{"compound": "tetragonal (P42/nmc) Hf0.5Zr0.5O2 with Ba on 3.12% of the cation sites and compensating vacancies on 1.56% of the O sites", "system": "clamped to the polar phase's (001) plane at -3% biaxial strain, in its own lowest orientation, one quasi-random Zr16Hf15BaO63 cell", "method": "r2SCAN+rVV10", "remark": "the tetragonal cell is distorted, and is tetragonal only on average", "ECN(O)": 3.3, "mean bond length of oxygen atoms [Å]": 2.122}
{"compound": "monoclinic (P21/c) Hf0.5Zr0.5O2 with Ba on 6.25% of the cation sites and compensating vacancies on 3.12% of the O sites", "system": "clamped to the polar phase's (111) plane at -2% biaxial strain, in its own lowest orientation, one quasi-random Hf15Zr15Ba2O62 cell", "method": "r2SCAN+rVV10", "mean Ba charge state from Bader partitioning, positive for electron loss [e]": 1.53, "mean Hf charge state from Bader partitioning, positive for electron loss [e]": 2.71, "mean Zr charge state from Bader partitioning, positive for electron loss [e]": 2.67, "mean O charge state from Bader partitioning, positive for electron loss [e]": -1.35}